Computed values

crystal & symmetry & theory & result \\
\hline
orthorhombic Lu4N2S3 & Pnnm, No. 58 & DFT (r2SCAN) & mean atomic volume 19.0 Å3/atom \\
cubic CsGaF3 & Fm-3m, No. 225 & DFT (r2SCAN) & magnetic moment 0.00 μB per atom \\